{"compound": "Ta2GeO2", "system": "sheet", "method": "MS2", "work function [eV]": 5.13}
{"compound": "SiGeS2Se2", "system": "sheet", "method": "PBEsol", "remark": "doubtful", "work function [eV]": 5.43}
{"compound": "InAsS4", "system": "sheet, +4% biaxial strain in its plane", "method": "revPBE", "work function [eV]": 6.26}
{"compound": "hafnium ditelluride", "system": "sheet", "method": "RPBE", "work function [eV]": 4.69}
{"compound": "TiMoTe4", "system": "sheet", "method": "LDA", "remark": "doubtful", "work function [eV]": 5.21}
{"compound": "titanium diselenide", "system": "sheet, under an in-plane biaxial strain of +1%", "method": "r2SCAN", "remark": "doubtful", "work function [eV]": 5.42}
{"compound": "NbSnS4", "system": "sheet", "method": "RPBE", "work function [eV]": 5.58}
{"compound": "ZrSnTe4", "system": "sheet", "method": "PBE", "work function [eV]": 5.28}